Computed values

When the band of the Si-O stretch of O bonded to Ru and Si (mixed with the Si-O stretch of OH bonded to Si; the lower in wavenumber of 2 such; one mode per cell) at the reacting site after the step O-H* + O-Ru(C5H5)* → (O)2Ru* + CpH (earlier: RuCp2 binds at O-H and loses Cp as CpH) on a-SiO₂ surface at a coverage of 4.1 OH/nm² (cell area 1.5 nm²) is calculated with r2SCAN+rVV10 (remark: such values missed their lab check in r2SCAN+rVV10; one small patch, and a learned potential made the glass; the product may have lower forms), the band position (harmonic approximation) is 906 cm-1 and the harmonic wavenumber after deuteration (H → D) is 901 cm-1.